When a (11-1)-oriented surface of monoclinic ordered ZnGeAs₀.₅P₁.₅ in C2, No. 5 (top layer ZnGeAsP, then ZnGeP₂, from the bulk band edges) is calculated with HSE06, the ionisation energy is 5.5 eV.
When a (010)-oriented surface of orthorhombic cobalt dicyanamide (CoC₄N₆) in Pnnm, No. 58 (top layer N, then 2 C, from the bulk band edges) is calculated with r2SCAN, the ionisation energy is 6.4 eV.
We ran r2SCAN+U on the (11-1) surface of Sr2NbMoO6 in C2/m (ending in O over NbMoO2, from the bulk band edges) and found that its ionisation energy is 4.0 eV.
We ran r2SCAN+U on a (100)-oriented surface of tetragonal FeSr₂SbO₆ in I4/m, No. 87 (top layer 2 O, then Sr₂FeSbO₂, from the bulk band edges) and found that its ionisation energy is 6.6 eV.
We ran r2SCAN+rVV10 on a (010)-oriented surface of orthorhombic Ag₂SrSiSe₄ in I222, No. 23 (top layer 2 Se, then SrAg₂Si, from the bulk band edges) and found that its ionisation energy is 4.6 eV.
We ran HSE06 on a (100)-oriented surface of orthorhombic InBiSr₂Se₅ in Cmc2₁, No. 36 (top layer InBiSr2Se5, then InBiSr2Se5, from the bulk band edges) and found that its ionisation energy is 5.2 eV.
When a (100)-oriented surface of cubic In₄GeS₄ in Pa-3, No. 205 (top layer S, then 2 In, from the bulk band edges) is calculated with r2SCAN, the ionisation energy is 6.2 eV.
When a (10-11)-oriented surface of rhombohedral PtCa₄O₆ in R-3c, No. 167 (top layer O, then 2 Ca, from the bulk band edges) is calculated with HSE06, the ionisation energy is 4.4 eV.